La$_{2}$LiTl$_{2}$Zn (space group P$\bar{6}$m2) was studied in DFT-PBE, where its D$_{calc}$ equals 7.842 g/cm^3, its avg. NN distance r$_{NN}$ equals 3.049 Å, its length of lattice vector a equals 4.954 Å, its lattice parameter c equals 7.562 Å and its average Tl-site bond length (3 nearest neighbors) equals 2.860 Å.

BiFeO$_{2}$S (space group P4mm) was studied in DFT-PBE (remark: not the ground state), where its D$_{calc}$ equals 6.464 g/cm^3, its avg. NN distance r$_{NN}$ equals 2.145 Å, its length of lattice vector a equals 3.843 Å, its lattice parameter c equals 5.721 Å and its average Fe-site bond length (5 nearest neighbors) equals 2.085 Å.